DFT results

DFT-PBE gives Sb substituting for Hg in HgZn3S4 (space group P-4m2) (under +1.2% of biaxial strain in the (001) plane (on the ordered crystal's own axes), 1 in 4) (remark: doubtful: it includes the strain energy of another functional's geometry) a substitutional energy of 1.71 eV.